Ge, Sb–vacancy pair, at the measured lattice, charge -2, spin 1/2, about Cs symmetry, nucleus: Ge with 3 Ge at 2.48 to 2.53 Å, with the most spin, mean of 2 alike / hybrid DFT (HSE06) (remark: probably depends on the cell's size; the isotropic part lacks core polarization) / isotropic ⁷³Ge hyperfine constant: -153 MHz / ⁷³Ge axial hyperfine parameter b (defined by A∥ = a + 2b): -6.67 MHz
quartz-type GeO2, defect pair of Y replacing Ge and Y replacing Ge, charge -1, spin 1/2, about C1 symmetry, nucleus: Ge with 4 O at 1.73 to 1.77 Å, 2.81 Å from the atom with the most spin / hybrid DFT (HSE06) (remark: this charge is never the stable one; the isotropic part lacks core polarization) / isotropic ⁷³Ge hyperfine constant: 2.52 MHz / ⁷³Ge axial hyperfine parameter b (defined by A∥ = a + 2b): 0.11 MHz
zincblende Si0.5Ge0.5, Ni replacing Si, an ordered alloy, charge -1, spin 1/2, about Cs symmetry, nucleus: Ge with 1 Ni at 2.35 Å and 3 Si at 2.39 to 2.44 Å, 2.35 Å from the atom with the most spin, mean of 2 alike / hybrid DFT (HSE06) (remark: not the lowest state that a search found; not HSE06's ground state; the isotropic part lacks core polarization) / isotropic ⁷³Ge hyperfine constant: -47.2 MHz / ⁷³Ge axial hyperfine parameter b (defined by A∥ = a + 2b): -0.81 MHz